optB88-vdW//rev-vdW-DF2 predicts that the reaction Ti(N(CH3)2)2Cl2* → Ti(N(CH3)2)2Cl* + Cl* on Si-terminated C54-TiSi2(111) precovered with 7.3 CH3 per nm² (1.36 nm² cell) (remark: the same calculation in rev-vdW-DF2 missed its lab check on clean surfaces' barriers; the layer has a lower arrangement that the search missed; the surface itself rearranges; counts from the reactant's rearranged layer; the top may be too high, as its layer is in a higher form than the reactant's; may include a further rebuilding of the surface; it binds differently on the clean surface) has a change in apparent activation energy relative to the clean surface, both measured from the gas phase of 1.69 eV.
r2SCAN+rVV10//rev-vdW-DF2 gives HCOOH(ads) → HCOO(ads) + H(ads) on Ru(0001) with 1.3 nm⁻² of preadsorbed 2,4-dimethylpentadienyl (1.59 nm² cell, dmpd: 2,4-dimethylpentadienyl) (remark: the same calculation in rev-vdW-DF2 missed its lab check on clean surfaces' barriers; the clean surface's cell may differ in width) a change in apparent activation energy relative to the clean surface, both measured from the gas phase of -0.07 eV.
optB88-vdW//rev-vdW-DF2 predicts that the splitting of surface-bound Si3H8 into adsorbed SiH3SiH2SiH2 and one hydrogen adatom on the silicon-terminated (112) face of tetragonal WSi2 precovered with 6.4 bromine atoms per square nanometer (in-plane cell area 1.24 nm²) (remark: the same calculation in rev-vdW-DF2 missed its lab check on clean surfaces' barriers; the layer has a lower arrangement that the search missed; the surface itself rearranges; the layer rearranges into a higher form than its reference, and a lower one may exist; the saddle is mainly another motion than the bond's breaking; it binds differently on the clean surface) has a change in apparent activation energy relative to the clean surface, both measured from the gas phase of 1.10 eV.
RPBE//rev-vdW-DF2 predicts that H loss from SiH3N(CH3)2* to give SiH2N(CH3)2* and H* on the Si-terminated (10-12) facet of TaSi2 already carrying 17.7 Ta adatoms per nm² (in-plane cell area 1.53 nm²) (remark: the layer has a lower arrangement that the search missed; the clean surface's value is doubtful) has a change in apparent activation energy relative to the clean surface, both measured from the gas phase of -2.03 eV.
rev-vdW-DF2 gives the reaction Rh(CH2CHCHCH2)(Cp)* → Rh(Cp)* + CH2CHCHCH2* on Rh(111) precovered with 10.2 O per nm² (in-plane cell area 1.57 nm²) (remark: this method missed its lab check on clean surfaces' barriers; DFT didn't follow the whole path; the clean surface's value is doubtful; it binds differently on the clean surface) a change in apparent activation energy relative to the clean surface, both measured from the gas phase of 1.73 eV.
RPBE//rev-vdW-DF2 gives the decomposition of surface-bound SiCl4 to surface-bound SiCl3 and Cl on Si-terminated NiSi2(111) bearing an Cl precoverage of 5.2 per nm² (in-plane cell area 1.15 nm²) (remark: it binds differently on the clean surface) a change in apparent activation energy relative to the clean surface, both measured from the gas phase of 0.67 eV.
rev-vdW-DF2 predicts that I loss from AlI3* to give AlI2* and I* on the Al-terminated (110) facet of Al3Ti already carrying 15.0 F adatoms per nm² (in-plane cell area 1.4 nm²) (remark: this method missed its lab check on clean surfaces' barriers; the layer has a lower arrangement that the search missed; the surface itself rearranges; the layer rearranges into a higher form than its reference, and a lower one may exist; may include a further rebuilding of the surface; only an estimate, as no saddle converged; it binds differently on the clean surface) has a change in apparent activation energy relative to the clean surface, both measured from the gas phase of 2.59 eV.
RPBE//rev-vdW-DF2 gives the reaction CH3* → CH2* + H* on Si-terminated tetragonal MoSi2(112) precovered with 6.5 CH3 per nm² (in-plane cell area 1.24 nm²) (remark: the layer has a lower arrangement that the search missed; the surface itself rearranges; the layer rearranges into a higher form than its reference, and a lower one may exist; may include a further rebuilding of the surface) a change in apparent activation energy relative to the clean surface, both measured from the gas phase of 0.76 eV.